First-principles data

Within PBEsol, La2AsBi (space group #74) is found to have an E − E(R-3m ordering) of 28.02 meV per atom. Within r2SCAN, Pb4STe3 (space group #166) (R3m site ordering, fraction of unlike pairs = 25%) is found to have an E − E(R-3m ordering) of 0.073 meV per atom. Within LDA, Na2BrI (space group #166) (P2/m site ordering, fraction of unlike pairs = 50%) (remark: doubtful: it includes the strain energy of another functional's geometry) is found to have an E − E(R-3m ordering) of 0.012 meV per atom. Pb2SnCdTe4 (space group #160) (R3m site ordering, fraction of unlike pairs = 10%) was studied in PET-OMAD-S (machine-learned potential), where its E − E(R-3m ordering) equals 2.295 meV per atom. Within HSE06, Ca2BiI (space group #166) (P2/m site ordering, fraction of unlike pairs = 50%) (remark: doubtful: it includes the strain energy of another functional's geometry) is found to have an E − E(R-3m ordering) of -0.047 meV per atom. Within rVV10, ZrTi3S8 (space group #12) is found to have an E − E(R-3m ordering) of -0.238 meV per atom. Within PBEsol, CaHfN2 (space group R-3m) (P2/m order) is found to have an E − E(R-3m ordering) of -0.001 meV per atom. Within r2SCAN, Ba2PdS (space group #123) is found to have an E − E(R-3m ordering) of -15.60 meV per atom.